DFT results

Q: What does HISS give for C_O near the a-SiO2/a-InGaZnO4 interface (5.4 Å into the a-InGaZnO4 from interface 1) (remark: one site in one model; one charge is only metastable; the glass itself may hold the carrier; includes a wider rearrangement of the stack; an unsure charge correction; its depth differs with its charge; the same calculation in HSE06 missed its lab check)?
A: The transition level above valence band of amorphous InGaZnO4 (+4/+3) is 4.34 eV.